Computed values

1. Ga3AlN2As2 (Pm), +2% biaxial strain in the (001) plane: DFT-PBEsol atomic volume 16.6 A^3/atom